First-principles data

r²SCAN on PBEsol geometries predicts that antisite mixing between the sublattices of AlOs in #221 (long-range order parameter 0.75, where 1 is ordered and 0 random) (remark: run without spin, though such a defect may be magnetic) has an approximate Al share of the projected DOS at the Fermi level of 1 % and an approximate Os share of the projected DOS at the Fermi level of 99 %. r²SCAN on PBEsol geometries predicts that randomly distributed Si vacancies in zirconium disilicide (ZrSi2) in #63 (11.8 per 100 lattice sites, or 18% of the Si sites) has an approximate Zr share of the projected DOS at the Fermi level of 78 % and an approximate Si share of the projected DOS at the Fermi level of 22 %.